- ZnGaInO$_{4}$ [P2/m, monoclinic], interstitial oxygen (O$_{\mathrm{i}}$), Ga and Zn ordered in rows, charge +1, spin 1/2, about Cs symmetry, nucleus: In with 6 O at 2.14 to 2.26 Å, 5.71 Å from the atom with the most spin, mean of 2 alike: hybrid DFT (HSE06) (remark: the state is in doubt; the isotropic part lacks core polarization) isotropic part of the ¹¹⁵In hyperfine interaction -8.36 MHz, ¹¹⁵In dipolar hyperfine coupling T (A∥ = A$_{iso}$ + 2T) 0.52 MHz